Computed values

At the MGGAC level, Ca6SO2Br6 in P-31m shows a m_e* of 0.83 m0. At the PBEsol level, HgSrBaGe in P4/nmm shows an atomic volume of 30.7 A^3/atom. At the rVV10 level, OsS2I12 in C2/m shows a lowest zone-centre optic mode frequency (negative when imaginary) of 16.73 1/cm. According to HSE06, WMoZrO8 in Cm has a m_e* of 0.86 m0. At the LDA level, MoWS2Te2 in P-6m2 (remark: doubtful: the gap is so narrow that the bands may be crossed or inverted) shows a calculated band gap of 0.04 eV. According to r2SCAN, Cd3Sn3SSe5 in P3m1 (keeping the Pb3Cd3SSe5 lattice) has a harmonic mean of the directional hole effective masses of 0.979 m0. According to MACE-MPA-0 (machine-learned potential), FeNi6Ge in P4/mmm has a heat of formation of -0.17 eV/atom. According to LDA, PtNi2Al3 in P4/mmm has a density of states N(E) averaged over approximately E_F ± 0.4 eV of 0.402 states/eV per atom.